First-principles data

PET-OMAD-S (machine-learned potential) run on triclinic SrCa2In2As4 (space group P1), P1 ordering finished: transverse speed of sound in a polycrystal = 2.118 km/s, elastic Debye temperature = 229.9 K
DFT-PBEsol run on monoclinic Fe3Mn3Pt2Ni2 (space group Pm) finished: density of states within about 0.2 eV of the Fermi level = 1.206 states/eV per atom, spin polarisation near the Fermi level = 9.11 %, largest spin moment on one atom = 2.608 μB
r2SCAN+D3(BJ) run on monoclinic C10H10Fe (space group P21/c) finished: lattice constant a = 5.675 Å, lattice constant b = 8.014 Å, lattice constant c = 9.941 Å, density = 1.664 g/cm³, mean distance to the nearest neighbour = 1.124 Å, β of the conventional cell = 124.8 °
DFT (r2SCAN) run on PdCu15 (space group P-6m2) finished: bulk modulus = 163 GPa
DFT-PBEsol run on tetragonal Cd6InSb (space group I4/mmm) finished: density = 8.197 g/cm³, mean distance to the nearest neighbour = 2.853 Å, lattice constant a = 5.649 Å, mean distance from the Cd site to its 10 nearest neighbours = 3.114 Å
vdW-DF-cx run on LuGe3O6H3 (space group R3m) finished: hole mass (harmonic mean over directions) = 3.137 m_e
HISS run on orthorhombic ordered Sn0.25Ge0.125Si0.625 (space group Imm2) finished: calculated band gap = 0.78 eV
DFT-PBEsol run on orthorhombic Fe7Pt (space group Pmmm) finished: formation energy = 0.01 eV per atom
DFT-PBEsol run on hexagonal URuGa (space group P-62m), +1.5% [0001] uniaxial strain finished: lattice constant a = 6.638 Å, lattice constant c = 4.124 Å, density = 12.94 g/cm³, mean distance to the nearest neighbour = 2.669 Å, shortest distance from Ga to its first shell of neighbours = 2.587 Å, longest distance from Ga to its first shell of neighbours = 3.202 Å [measured: unstrained URuGa (Fe2P type, P-62m): a = 7.076 Å]
SCAN+rVV10 run on trigonal ordered Hf1.5Ti0.5CS (space group P-3m1) finished: calculated band gap = 0.00 eV
WC run on tetragonal ordered Cd0.4Zn0.6Te (space group I-4m2) finished: mean electron effective mass = 0.07 electron masses
hybrid DFT (HSE06) run on monoclinic HfAl3C2N2 (space group C2/m), lattice parameters set to HfMo3C2N2 values finished: density of states within about 0.2 eV of the Fermi level = 0.156 states/eV per atom